We ran DFT-r2SCAN on AlCa₅Zn₄ [P4/mmm] and found that its average partial charge on calcium by Bader partitioning is 1.29 e, its average partial charge on zinc by Bader partitioning is -1.28 e and its average partial charge on aluminum by Bader partitioning is -1.32 e. We ran r²SCAN+rVV10 on C₂₂H₃₈F₆MnN₈O₄P [P-1] and found that its H–O nearest-neighbor distance is 1.01 Å, its N–H nearest-neighbor distance is 1.01 Å, its H–C nearest-neighbor distance is 1.08 Å, its N–C nearest-neighbor distance is 1.32 Å, its N–O nearest-neighbor distance is 1.34 Å and its P–F nearest-neighbor distance is 1.61 Å. When C₁₀H₁₀Br₈N₂Sn [P-1] is calculated with r²SCAN+rVV10, the calculated minimum direct energy gap is 2.58 eV and the calculated band gap including spin-orbit coupling is 2.43 eV. When Au₃Cu₁₂Ni [P4/mmm] is calculated with DFT-r2SCAN, the E_form is -0.03 eV per atom.